Q: What does r²SCAN+rVV10 shifted to the HSE06 gap give for C5H6N2O2S (P-1)?
A: The RI (long-wavelength limit) is 1.79, the electronic part of the relative permittivity (ε_el) is 3.22, the RI at 589 nm is 1.85, the zero-frequency electronic birefringence Δn(0) is 0.458, the 589 nm birefringence is 0.529 and the Abbe number is 20.

Task: estimate the r²SCAN result for LiGeTaO5 (P21/c).
Answer: minimum germanium–oxygen bond distance d_min 1.74 Å, minimum tantalum–oxygen bond distance d_min 1.90 Å and minimum lithium–oxygen bond distance d_min 1.96 Å

Q: What does r²SCAN give for USc2Ba3O9 (P-3m1)?
A: The electron occupation of the 5f subshell per uranium atom is 2.5, the occupied U 5f band center relative to the valence band maximum is -2.17 eV, the electron occupation of the 2p subshell per oxygen atom is 4.9 and the occupied O 2p band center relative to the valence band maximum is -1.86 eV.

Task: estimate the r²SCAN result for Mn4Ta5P4 (I4/m).
Answer: Drude plasma energy ħΩ_p 2.08 eV, Fermi-surface rms average of v_F 2.10 ×10⁵ m/s, resistivity–mean free path product (ρλ) 26.2 ×10⁻¹⁶ Ω m², minimum unscreened plasma frequency 1.87 eV, plasma frequency along the direction where it is highest 2.44 eV and best-axis ρλ 20.2 ×10⁻¹⁶ Ω m²

Task: estimate the r²SCAN result for Zn4Cu3Pd (I4/mmm).
Answer: elastic constant C11 195 GPa, elastic constant C12 88.4 GPa, elastic constant C13 134 GPa, elastic constant C33 152 GPa, elastic constant C44 95.3 GPa and elastic constant C66 42.1 GPa

Task: estimate the r²SCAN result for Sn2Pt2Sr (C2/m).
Answer: wavelength of the reflectance dip 440 nm and reflectivity at the bottom of the spectral dip 37 %

Task: estimate the r²SCAN result for AlAg7F12 (P-1).
Answer: electron occupation of the 4d subshell per silver atom 9.7, occupied Ag 4d band center relative to the valence band maximum -1.56 eV, electron occupation of the 3p subshell per aluminum atom 0.5, occupied Al 3p band center relative to the valence band maximum -5.33 eV, electron occupation of the 2p subshell per fluorine atom 5.7 and occupied F 2p band center relative to the valence band maximum -4.05 eV

Q: What does r²SCAN give for Zn4CaSi3 (P4/mmm)?
A: The lightness (L*) is 79, the colour parameter a* is 2, the b* coordinate in CIELAB colour space is -2 and the CIELAB chroma is 3.

Task: estimate the r²SCAN+rVV10 result for CsPaBr4 (C2/m).
Answer: electron effective mass m_n* (density of states) 1.1 m0, conduction-band effective DOS at 300 K 2.7e+19 cm^-3, splitting between the lowest CB and the next like-spin CB 0.92 eV, ΔE from CBM to opposite-spin CBM 0.54 eV, m_h* 27 m0 and hole density-of-states effective mass 13 m0

Task: estimate the r²SCAN result for LaNiPdGa (R3m).
Answer: shear modulus 28.8 GPa, modulus of elasticity 78.1 GPa, Poisson coefficient 0.36, crystallographic density D_x 7.95 g/cc, bulk modulus B 89.8 GPa and universal anisotropy 0.62

Task: estimate the r²SCAN+rVV10 result for C16H17N (P21).
Answer: Bader volume averaged over C sites 10.8 Å3, Bader volume averaged over H sites 6.7 Å3 and Bader volume averaged over N sites 11.9 Å3

Q: What does r²SCAN give for Hf3CoTe (P21/m)?
A: The DOS(E_F) (with SOC) is 0.78 per eV per atom.

Q: What does r²SCAN give for PdAuGa2 (C2/m)?
A: The DOS(E_F) (with SOC) is 0.37 per eV per atom.

Q: What does r²SCAN give for GaIrNiCo (F-43m)?
A: The net spin moment is 0.67 μ_B/atom.

Task: estimate the r²SCAN result for MnRu5Si4 (P4/mmm).
Answer: Fermi-level DOS projected onto Mn 3d orbitals (per eV per Mn atom) 0.43, Fermi-level DOS projected onto Ru 4d orbitals (per eV per Ru atom) 0.32 and Fermi-level DOS projected onto Si 3p orbitals (per eV per Si atom) 0.079

Task: estimate the r²SCAN result for Pt7IrRh4 (P-3m1).
Answer: DOS(E_F) (with SOC) 1.55 per eV per atom and spin-orbit-corrected cohesive energy E_coh 5.27 eV per atom

Q: What does r²SCAN give for IrRh2K3O6 (C2/m)?
A: The theoretical smallest direct band-gap energy E_g,dir is 1.86 eV and the theoretical electronic band gap E_g with SOC included is 1.46 eV.

Q: What does r²SCAN give for Pd6La2GeB (R-3m)?
A: The lightness (L*) is 75, the colour parameter a* is -1, the b* coordinate in CIELAB colour space is 6 and the CIELAB chroma is 6.

Q: What does r²SCAN shifted to the HSE06 gap give for AlOF (P41212)?
A: The RI (long-wavelength limit) is 1.53, the electronic part of the relative permittivity (ε_el) is 2.34, the RI at 589 nm is 1.54, the zero-frequency electronic birefringence Δn(0) is 0.018, the 589 nm birefringence is 0.018 and the Abbe number is 98.

Task: estimate the r²SCAN result for GaMg3Y4 (P4/mmm) (remark: metallic, and in good metals electrons carry most of the heat).
Answer: B/G 1.63, speed of sound (longitudinal) 4.77 km/s, sound velocity v_T (shear mode) 2.77 km/s, average sound velocity 3.07 km/s, Debye temperature θ_D 307 K and κ_L,min 0.65 W m-1 K-1

Task: estimate the r²SCAN result for Tl2Mo2O7 (P-1).
Answer: Bader volume averaged over Tl sites 28.6 Å3, Bader volume averaged over Mo sites 10.0 Å3 and Bader volume averaged over O sites 15.7 Å3

Task: estimate the r²SCAN+U result for MnCu3O6 (P21/c).
Answer: ΔE_f -0.97 eV per atom

Task: estimate the r²SCAN result for CuKCs2F6 double perovskite.
Answer: bulk elastic modulus 41 GPa

Task: estimate the r²SCAN result for CuRh4Mg3 (Pmmm).
Answer: volume per atom 14.2 Å3/atom